Computed values

At the LC-ωPBE-D3(BJ)/SMD//B3LYP-D4 level, the cleavage of the Ga–P bond by HF in water for the Ga(OH)2(H2O)-PH2 cluster model of GaP (2 further explicit waters, etchant at 1 mol/L, a path on which the metal first binds the new group) (remark: this method missed its lab check; the metal has fewer neighbors than in many solids, so may react far more easily than its film; the metal may hold too few waters; ωB97M-V's barriers on metals are below measured ones) shows a ΔG‡(25 °C, largest rise from reactants or any earlier minimum) of 53.9 kJ mol⁻¹ and a log₁₀(k_TST/s⁻¹) per bond (25 °C, [etchant] = 1 M) of 3.3.

At the ωB97M-V/C-PCM//B3LYP-D4 level, the wet chemical oxidation of the Ge-Si bond in SiGe (cluster model GeH(SiH3)2-SiH3) by aqueous H2O2 (3 further explicit waters, etchant at 1 mol/L, an alternative to the lowest path found, multistep oxidation) (remark: this method missed its lab check; ωB97M-V's barriers for Ge and SiGe are far above those from measured etch rates) shows a ΔG‡(25 °C, largest rise from reactants or any earlier minimum) of 142.3 kJ mol⁻¹.

At the r2SCAN-D4/SMD//B3LYP-D4 level, the aqueous oxidation of the Ge-Si bond of GeH(OH)2-SiH3 (a cluster model of SiGe) by HO2⁻ (3 further explicit waters, etchant at 1 mol/L, multistep oxidation) (remark: this method missed its lab check; ωB97M-V's barriers for Ge and SiGe are far above those from measured etch rates) shows a ΔG‡(25 °C, largest rise from reactants or any earlier minimum) of 15.2 kJ mol⁻¹ and a log₁₀(k_TST/s⁻¹) per bond (25 °C, [etchant] = 1 M) of 10.1.

At the LC-ωPBE-D3(BJ)/SMD//B3LYP-D4 level, the aqueous cleavage of the Si-O bond of Si(OH)3-OCH3 (a cluster model of deposited SiO2) by HF2⁻ (3 further explicit waters, etchant at 1 mol/L, associative path) (remark: this method missed its lab check) shows a ΔG‡(25 °C, largest rise from reactants or any earlier minimum) of 57.8 kJ mol⁻¹ and a log₁₀(k_TST/s⁻¹) per bond (25 °C, [etchant] = 1 M) of 2.7.

At the r2SCAN-D4/SMD//B3LYP-D4 level, the OH⁻-induced splitting of the Si–N bond of the water-solvated silicon nitride cluster Si(NH2)3-NHSiH3 (3 further explicit waters, etchant at 1 mol/L, an alternative to the lowest path found, associative path) (remark: this method missed its lab check; ωB97M-V's Si-N barriers are far below those from measured etch rates) shows a ΔG‡(25 °C, largest rise from reactants or any earlier minimum) of 60.3 kJ mol⁻¹.

According to r2SCAN-D4/SMD//B3LYP-D4, the hydrolytic cleavage of Si(CH3)(OH)2-OSiH3 (model cluster for low-k SiOCH) at its Si–O bond with the aid of NH3 in aqueous medium (3 further explicit waters, etchant at 1 mol/L, associative path) (remark: this method missed its lab check) has a ΔG‡(25 °C, largest rise from reactants or any earlier minimum) of 62.7 kJ mol⁻¹ and a log₁₀(k_TST/s⁻¹) per bond (25 °C, [etchant] = 1 M) of 1.8.

At the ωB97M-V/SMD//B3LYP-D4 level, the HF2⁻-induced splitting of the Si–N bond of the water-solvated silicon nitride cluster Si(NH2)2F-NH2 (3 further explicit waters, etchant at 1 mol/L, associative path) (remark: this method missed its lab check; ωB97M-V's Si-N barriers are far below those from measured etch rates) shows a ΔG‡(25 °C, largest rise from reactants or any earlier minimum) of 39.1 kJ mol⁻¹, a log₁₀(k_TST/s⁻¹) per bond (25 °C, [etchant] = 1 M) of 5.9 and a per-bond log_10(k_TST/L mol⁻¹ s⁻¹) at 25 °C in the dilute limit of 5.9.

According to LC-ωPBE-D3(BJ)/SMD//B3LYP-D4, the aqueous cleavage of the Si-O bond of Si(OH)2F-OSi(OH)3 (a cluster model of SiO2) by HF with H3PO4 (3 further explicit waters, etchant at 1 mol/L, its parts already together, associative path) (remark: this method missed its lab check) has a ΔG‡(25 °C, largest rise from reactants or any earlier minimum) of 47.9 kJ mol⁻¹ and a common logarithm of the transition-state theory (TST) rate per bond per second with 1 molar pre-associated etchant at 25 °C of 4.4.

According to LC-ωPBE-D3(BJ)/SMD//B3LYP-D4, the aqueous oxidation of the Ge-H bond of GeH(GeH3)2-H (a cluster model of germanium) by HO2⁻ (3 further explicit waters, etchant at 1 mol/L, one-step oxidation) (remark: this method missed its lab check; B3LYP-D4 and ωB97M-V disagree, so the saddle may be misplaced; ωB97M-V's barriers for Ge and SiGe are far above those from measured etch rates) has a ΔG‡(25 °C, largest rise from reactants or any earlier minimum) of 157.7 kJ mol⁻¹ and a log₁₀(k_TST/s⁻¹) per bond (25 °C, [etchant] = 1 M) of -14.8.

According to PBE0-D3(BJ)/SMD//B3LYP-D4, the hydrolytic cleavage of the Si–H bond in SiH(SiH3)2-H (a cluster representing silicon) in liquid water (no further explicit waters, etchant at 1 mol/L, direct path with no adduct) (remark: this method missed its lab check) has a ΔG‡(25 °C, largest rise from reactants or any earlier minimum) of 172.9 kJ mol⁻¹ and a log10 of the per-bond transition state theory rate in s⁻¹ at 25 °C in pure H2O of -17.5.

According to DLPNO-CCSD(T)/CBS//B3LYP-D4 plus ωB97M-V/SMD solvation, HF-induced Si–C bond rupture in Si(OH)3-CH2SiH3 (a molecular model of SiC or SiCO) in aqueous media (no further explicit waters, etchant at 1 mol/L, associative path) (remark: this method missed its lab check) has a ΔG‡(25 °C, largest rise from reactants or any earlier minimum) of 166.0 kJ mol⁻¹ and a log₁₀(k_TST/s⁻¹) per bond (25 °C, [etchant] = 1 M) of -16.3.

According to ωB97M-V/C-PCM//B3LYP-D4, Si–N bond cleavage by F⁻ in the silicon nitride cluster model SiF3-NHSiH3 in aqueous solution (3 further explicit waters, etchant at 1 mol/L, an alternative to the lowest path found, associative path) (remark: this method missed its lab check; ωB97M-V's Si-N barriers are far below those from measured etch rates) has a ΔG‡(25 °C, largest rise from reactants or any earlier minimum) of 62.3 kJ mol⁻¹.

According to r2SCAN-D4/SMD//B3LYP-D4, the aqueous cleavage of the Si-N bond of Si(NH2)2F-NHSiH3 (a cluster model of silicon nitride) by H3PO4 (1 further explicit water, etchant at 1 mol/L, an alternative to the lowest path found, associative path) (remark: this method missed its lab check; ωB97M-V's Si-N barriers are far below those from measured etch rates) has a ΔG‡(25 °C, largest rise from reactants or any earlier minimum) of 43.1 kJ mol⁻¹.

According to ωB97M-V/SMD//B3LYP-D4, NH3-mediated Si–O bond hydrolysis in Si(OSiH3)2F–OSiH3 (SiO2 cluster model) in water (3 further explicit waters, etchant at 1 mol/L, an alternative to the lowest path found, associative path) (remark: this method missed its lab check) has a ΔG‡(25 °C, largest rise from reactants or any earlier minimum) of 55.7 kJ mol⁻¹.

According to LC-ωPBE-D3(BJ)/SMD//B3LYP-D4, Si-C bond breaking in the Si(OH)3-CH2SiH3 model cluster for SiC or SiCO (etch species: HF2⁻, solvent: water) (6 further explicit waters, etchant at 1 mol/L, associative path) (remark: this method missed its lab check) has a ΔG‡(25 °C, largest rise from reactants or any earlier minimum) of 162.7 kJ mol⁻¹ and a log₁₀(k_TST/s⁻¹) per bond (25 °C, [etchant] = 1 M) of -15.7.

At the PBE0-D3(BJ)/SMD//B3LYP-D4 level, H3PO4-mediated Si–N bond cleavage in the SiF3-NH2 cluster model of SiN_x in water (3 further explicit waters, etchant at 1 mol/L, associative path) (remark: this method missed its lab check; another path, with a much lower barrier, may be taken instead; ωB97M-V's Si-N barriers are far below those from measured etch rates) shows a ΔG‡(25 °C, largest rise from reactants or any earlier minimum) of 67.2 kJ mol⁻¹ and a log₁₀(k_TST/s⁻¹) per bond (25 °C, [etchant] = 1 M) of 1.0.

According to PBE0-D3(BJ)/SMD//B3LYP-D4, the aqueous cleavage of the Si-N bond of Si(OH)3-NH2 (a cluster model of silicon nitride) by acid hydrolysis with H3O⁺ (4 further explicit waters, etchant at 1 mol/L, associative path) (remark: this method missed its lab check; ωB97M-V's Si-N barriers are far below those from measured etch rates) has a ΔG‡(25 °C, largest rise from reactants or any earlier minimum) of 25.0 kJ mol⁻¹ and a log₁₀(k_TST/s⁻¹) per bond (25 °C, [etchant] = 1 M) of 8.4.

At the r2SCAN-D4/SMD//B3LYP-D4 level, the acid hydrolysis of the Si-O bond in the silicon oxynitride cluster model Si(NH2)(OH)2-OSiH3 by aqueous H3O⁺ (3 further explicit waters, etchant at 1 mol/L, associative path) (remark: this method missed its lab check; probably overstates the barrier, as another protonated group would leave first) shows a ΔG‡(25 °C, largest rise from reactants or any earlier minimum) of 32.4 kJ mol⁻¹ and a log₁₀(k_TST/s⁻¹) per bond (25 °C, [etchant] = 1 M) of 7.1.

According to ωB97M-V/SMD//B3LYP-D4, Ge–O bond cleavage in GeCl(OH)2-OGeH3 (a cluster model of GeO2) by HF2⁻ in aqueous solution (3 further explicit waters, etchant at 1 mol/L, associative path) (remark: this method missed its lab check) has a ΔG‡(25 °C, largest rise from reactants or any earlier minimum) of 30.2 kJ mol⁻¹, a log₁₀(k_TST/s⁻¹) per bond (25 °C, [etchant] = 1 M) of 7.5 and a per-bond log_10(k_TST/L mol⁻¹ s⁻¹) at 25 °C in the dilute limit of 8.2.

According to LC-ωPBE-D3(BJ)/SMD//B3LYP-D4, Si(CH3)2(OH)–OSi(OH)3 + HF·H3O⁺ (aqueous Si–O cleavage, low-k OSG cluster model) (3 further explicit waters, etchant at 1 mol/L, its parts already together, direct path with no adduct) (remark: this method missed its lab check; a lower path may exist) has a ΔG‡(25 °C, largest rise from reactants or any earlier minimum) of 81.2 kJ mol⁻¹ and a common logarithm of the transition-state theory (TST) rate per bond per second with 1 molar pre-associated etchant at 25 °C of -1.4.

According to PBE0-D3(BJ)/SMD//B3LYP-D4, the aqueous Si-Si bond oxidation reaction SiH2(OH)-SiH2F + H2O2 (cluster model of silicon) (3 further explicit waters, etchant at 1 mol/L, an alternative to the lowest path found, multistep oxidation) (remark: this method missed its lab check) has a ΔG‡(25 °C, largest rise from reactants or any earlier minimum) of 79.8 kJ mol⁻¹.

According to LC-ωPBE-D3(BJ)/SMD//B3LYP-D4, the aqueous cleavage of the Si-O bond of Si(OSiH3)F2-OSiH3 (a cluster model of SiO2) by NH2O⁻ (3 further explicit waters, etchant at 1 mol/L, associative path) (remark: this method missed its lab check) has a ΔG‡(25 °C, largest rise from reactants or any earlier minimum) of 67.3 kJ mol⁻¹ and a log₁₀(k_TST/s⁻¹) per bond (25 °C, [etchant] = 1 M) of 1.0.

At the r2SCAN-D4/SMD//B3LYP-D4 level, the cleavage of the Ge–O bond by HCl in water for the Ge(OH)F2-OGe(OH)3 cluster model of GeO2 (3 further explicit waters, etchant at 1 mol/L, its parts already together, associative path) (remark: this method missed its lab check) shows a ΔG‡(25 °C, largest rise from reactants or any earlier minimum) of 26.5 kJ mol⁻¹ and a common logarithm of the transition-state theory (TST) rate per bond per second with 1 molar pre-associated etchant at 25 °C of 8.2.

At the PBE0-D3(BJ)/SMD//B3LYP-D4 level, hydrolysis of the In–N bond in the InN cluster model In(OH)F(H2O)-NHIn(OH)2(H2O) by H2O in aqueous solution (3 further explicit waters, in pure water, hydrolysis) (remark: this method missed its lab check; the metal has fewer neighbors than in many solids, so may react far more easily than its film; the metal may hold too few waters; ωB97M-V's barriers on metals are below measured ones; forms with a further bridge, which can be much lower, were left out) shows a ΔG‡(25 °C, largest rise from reactants or any earlier minimum) of 63.3 kJ mol⁻¹ and a log10 of the per-bond transition state theory rate in s⁻¹ at 25 °C in pure H2O of 1.7.